Calculated properties

Task: estimate the PBEsol on HSE06 geometries result for C on O's site next to C on O's site in monoclinic ZrO2 (P21/c) (charge -1, spin 1/2, on the O site with 4 Zr at a mean 2.21 Å and the O site with 3 Zr at a mean 2.09 Å, about C1 symmetry, nucleus: Zr with 6 O at 2.08 to 2.29 Å and 1 C at 2.38 Å, 3.72 Å from the atom with the most spin) (remark: hardly checked against measurements for such a metal; this charge is never the stable one; the orbital term is left out, and may be large; the isotropic part lacks core polarization).
Answer: axial ⁹¹Zr hyperfine coupling b (A∥ = a + 2b) -5.11 MHz

Q: What does DD-r2SCAN give for a pair made of a Zn-site vacancy and S substituting for O in ZnO (in its lowest form at each charge) (remark: not checked against measurements)?
A: The lowest principal value of the elastic dipole (positive if it expands the crystal) (charge 0) is -3.0 eV, the middle principal value of the elastic dipole (positive if it expands the crystal) (charge 0) is 6.0 eV and the highest principal value of the elastic dipole (positive if it expands the crystal) (charge 0) is 8.2 eV.

Task: estimate the r2SCAN+rVV10 on rev-vdW-DF2 geometries result for an ordered monolayer of the phosphonic acid C6H6F9O3P (R-PO(OH)2 → RPO3H* + ½ H2, R = 1H,1H,2H,2H-perfluorohexyl) on pristine Ir(111) (3.14 molecules per nm², 2 per cell) (remark: not checked against measurements; a thicker slab probably binds a little more strongly).
Answer: reaction energy per molecule (from the uncoated surface and the gas, negative if favourable) -2.07 eV

Task: estimate the GGA-PBEsol result for the band of the antisymmetric deformation of CH3 bonded to Si (mixed with the antisymmetric deformation of CH3 bonded to N; 7 modes per cell) at the reacting site after the step SiMe3(NMe2) → SiMe3* + NMe2* on adsorbate-free InP(110) (1.5 nm² cell) (remark: the product may have lower forms).
Answer: harmonic wavenumber (intensity-weighted mean) 1370 cm-1

Q: What does r2SCAN-D4/SMD//B3LYP-D4 give for Ga-As bond breaking by HF(aq) in GaAs modeled as a Ga(OH)2(H2O)-AsH2 cluster (4 further explicit waters, etchant at 1 mol/L, a path on which the metal first binds the new group) (remark: this method missed its lab check; in ωB97M-V/SMD it lies below a neighboring minimum, so is no barrier from that side; includes the metal's uptake of water; the metal may hold too few waters)?
A: The Gibbs energy of the third transition state relative to the separated reactants (Ga-As breaks, 25 °C) is -5.2 kJ/mol.

Q: What does HSE06 give for a Si atom (bonded to 1 H at 1.48 Å and 3 Si at 2.32 to 2.35 Å; bonded to the added H; 4.7 Å into the Si0.75Ge0.25 from the Si0.75Ge0.25/SiO2 interface at the channel's upper face) at N on Si's site with added H (charge 0; 3.2 Å into the Si0.75Ge0.25 from the Si0.75Ge0.25/SiO2 interface at the channel's upper face) in a stack of HfO2/SiO2 dielectric stack on the (001) surface of Si0.75Ge0.25 constrained in plane to the Si lattice constant (remark: one small model of the interface; the alloy is an ordered stand-in)?
A: The intrinsic-atomic-orbital (IAO) charge of Si (ground state) is 0.07 e.

Q: What does rev-vdW-DF2//r2SCAN+rVV10 give for Mo(CO)6 adsorbed on hydroxylated β-Ga2O3(010) with 5.8 terminal OH and 5.8 bridging OH per nm² (coverage 0.73 per nm², intact) (remark: not checked against measurements)?
A: The adsorption energy (negative if bound) is -0.52 eV.

Q: What does optB88-vdW//rev-vdW-DF2 give for CH2CH2OH adsorbed on the Mo(110) surface precovered with 2.9 × 10^14 (CH3)3CN/cm² (1.75 nm² cell) (remark: the same calculation in rev-vdW-DF2 missed its lab check on clean surfaces; the clean surface was searched harder than the layer; the clean surface's cell may differ in width)?
A: The change in adsorption energy from the clean surface (positive if weaker) is 0.58 eV.